Computed values

We ran ωB97X-D3(BJ) on the transition state of the gas-phase protolysis NiCp(NO) + CH3OH → Ni(CH3O)(NO) + CpH (singlet path) (remark: spin-contaminated) and found that its H-C distance (forming bond) is 1.28 Å and its MBO(H···C) for the bond being formed is 0.60. We ran ωB97X-D3(BJ) on the transition state of the gas-phase protolysis Rh(EtCp)(CO)2 + CH3CH2OH → Rh(CH3CH2O)(CO)2 + EtCpH (singlet path; EtCpH: 1-ethylcyclopentadiene) and found that its H-C distance (forming bond) is 1.27 Å and its MBO(H···C) for the bond being formed is 0.61.